{"compound": "iridium (100) surface, bare before adsorption, with 0.9 × 10¹⁴ Cl atoms/cm² adsorbed", "system": "reaction Cl(g) → Cl(surface), 1.18 nm² cell", "method": "r2SCAN+rVV10", "remark": "this method missed its lab check", "ΔEr averaged over coverage from 0 to this value [eV]": -3.66}
{"compound": "amorphous In2O3", "system": "O atom (neighbours In at 2.15 Å (which has 5 O), In at 2.16 Å (6 O), In at 2.25 Å (4 O), In at 2.34 Å (5 O); 2.33 Å from the defect) at an O vacancy (charge 0; the missing O was bonded to 4 In; nearest metals In at 1.7 Å, In at 2.2 Å, In at 2.3 Å, In at 2.6 Å and In at 3.8 Å)", "method": "r2SCAN ΔSCF", "remark": "not checked against measurements; a learned potential made the glass; it may ionize in a larger cell; includes a lasting rearrangement of the glass", "O 1s XPS binding energy shift vs. the mean over O atoms in the defect-free film [eV]": 0.16}
{"compound": "gaseous ScCl2(NEtMe)", "system": "name: dichloro(ethylmethylamido)scandium", "method": "G0W0@ωB97X-D3(BJ)//ωB97X-D3(BJ)", "remark": "not checked against measurements", "IE of occupied level 13, numbered from the top with degenerate levels merged [eV]": 16.1, "IE of occupied level 14, numbered from the top with degenerate levels merged [eV]": 16.5, "IE of occupied level 15, numbered from the top with degenerate levels merged [eV]": 19.6, "IE of occupied level 16, numbered from the top with degenerate levels merged [eV]": 22.1, "IE of occupied level 17, numbered from the top with degenerate levels merged [eV]": 23.8, "IE of occupied level 18, numbered from the top with degenerate levels merged [eV]": 24.2}
{"compound": "ordered Hf0.5Zr0.5O2", "space_group": "Pc", "system": "Y_Hf–Al_Zr complex, polar orthorhombic phase, Hf and Zr in alternate (001) planes, charge -2, atom: Y with 7 O at 2.14 to 2.41 Å, part of the defect", "method": "r2SCAN ΔSCF", "remark": "such values missed their lab check, which had only other elements", "Y 3d core-level shift with respect to Y_Hf in the -1 charge state [eV]": -0.04, "initial-state contribution to the Y 3d core-level shift relative to substitutional Y on the Hf site in charge state -1 [eV]": -0.03, "final-state component of the Y 3d CLS (vs. Y_Hf with q = -1) [eV]": -0.01}
{"compound": "Pd atom adsorbed on the surface of a freestanding 1T-ZrSe2 monolayer", "method": "hybrid DFT (HSE06)", "remark": "not checked against measurements", "binding energy of the free neutral atom to the sheet (positive if bound) [eV]": 2.96}
{"compound": "Nb–O bond cleavage in NbO(OH)2-ONbO(OH)2 (a cluster model of Nb2O5) by OH⁻ in aqueous solution", "system": "3 further explicit waters, etchant at 1 mol/L, hydrolysis", "method": "PBE0-D3(BJ)/SMD//B3LYP-D4", "remark": "this method missed its lab check; rough, as its top isn't a saddle; the metal has fewer neighbors than in many solids, so may react far more easily than its film; the metal may hold too few waters; ωB97M-V's barriers on metals are below measured ones; forms with a further bridge, which can be much lower, were left out", "Gibbs free energy of activation ΔG‡ at 25 °C for the greatest climb from the reactants or any previously reached minimum [kJ/mol]": 31.4, "base-10 logarithm of the per-bond Eyring rate in s⁻¹ at 25 °C and an etchant concentration of 1 mol L⁻¹": 7.3}
{"compound": "hydroxylated (-111) surface of monoclinic ZrO2 with 4.5 bridging OH groups per nm²", "system": "Co atom (in C12H10Co2O6; bonded to 4 C and Co, and to O of the surface) of reacted dicobalt hexacarbonyl tert-butylacetylene (rearranged), coverage 0.75 per nm²", "method": "r2SCAN ΔSCF on r2SCAN+rVV10 geometries", "remark": "its lab check passed, but had no case like this; its calibration, in a metal, may not carry over; other products may be lower; less sure for a transition metal in a compound", "binding energy Eb of the cobalt 2p3/2 level with respect to the vacuum level of the surface without adsorbates (calibrated to one measured line) [eV]": 786.06}
{"compound": "RuAl (ruthenium aluminide)", "space_group": "Pm-3m", "system": "interstitial-interstitial C–H complex, CsCl type structure, 108-site supercell, 3.72 Å apart, sharing no host neighbours, C beside 2 Al and 4 Ru, H beside 2 Ru and 2 Al", "method": "RPBE on rescaled r2SCAN geometries", "remark": "not checked against measurements", "E_bind (> 0 attractive, < 0 repulsive) [eV]": 0.010}
{"compound": "dissociation of adsorbed N2O into adsorbed N2 and O on CH2CHCH2-precovered Rh(111) (3.0 CH2CHCH2 per nm²)", "system": "1.01 nm² cell", "method": "RPBE//rev-vdW-DF2", "remark": "no saddle was found on the path; the top lies below the separated reactants or products", "peak energy of the proposed pathway relative to the adsorbed products at infinite separation [eV]": 2.31, "E_max(proposed path) − E(gas-phase reactant) [eV]": 0.39, "highest energy along the proposed pathway minus the clean-surface value, both relative to the gas phase [eV]": 0.00}
{"compound": "amorphous In-Ga-Zn oxide (In:Ga:Zn = 5:1:6)", "system": "O atom (neighbours Zn at 1.91 Å (which has 4 O), In at 2.06 Å (5 O), In at 2.16 Å (6 O)), defect-free, quenched sample 7, 1 eV broadening, energy scale calibrated to ZnO's measured peak", "method": "r2SCAN with half a core hole", "remark": "such values missed their lab check; a learned potential made the glass", "O K-edge absorption onset at a cross section of 0.25 Mb [eV]": 531.47, "spectral centroid Ec of the oxygen K-edge absorption in the range 528 to 548 eV [eV]": 538.28, "photon energy of the 1st of 3 absorption maxima at the oxygen K edge [eV]": 534.1, "O K-edge photoabsorption peak location (no. 2 of 3) [eV]": 536.9, "oxygen K-edge NEXAFS peak position (3rd peak out of 3) [eV]": 539.0}
{"compound": "aqueous cleavage of the Si-O bond of Si-OH at a bridgehead of the cage Si(OSiH2O)3SiH (a cluster model of SiO2) by water", "system": "3 further explicit waters, in pure water, associative path", "method": "ωB97M-V/SMD//B3LYP-D4", "remark": "this method missed its lab check", "reactant complex (RC) electronic energy relative to infinitely separated reactants [kJ/mol]": -35.3, "electronic energy of the Si–O bond-forming first transition state with respect to the separated reactants [kJ/mol]": -7.6, "electronic energy of intermediate 1 (adduct) referenced to the infinitely separated reactants [kJ/mol]": -12.1, "ΔE_elec of transition state TS2 (2-fold H transfer) vs. separated reactants [kJ/mol]": 20.1, "ΔE_elec of INT2 (adduct) vs. separated reactants [kJ/mol]": 15.4, "electronic energy change from the separate reactants to transition state 3 (2 hydrogen transfers) [kJ/mol]": 20.3}
{"compound": "SiH2Cl2 adsorbate on a bare diamond(100) slab, symmetric (2×1) dimer reconstruction", "system": "coverage 0.99 per nm², intact", "method": "rev-vdW-DF2//r2SCAN+rVV10", "remark": "the same calculation in r2SCAN+rVV10 missed its lab check; at best metastable, as a reacted form is lower in r2SCAN+rVV10", "E_ads (negative for stable adsorption) [eV]": -0.37}